Simulation summary

* Cs2NaRhF6 (Fm-3m): PET-MAD-S 1.6 (machine-learned potential) mean atomic volume 16.6 A^3/atom